DFT results

Calculations on N2S2Y2Zr (P-6m2, no. 187) with SevenNet-l3i5 (machine-learned potential) yield a formation energy of -1.5 eV per atom.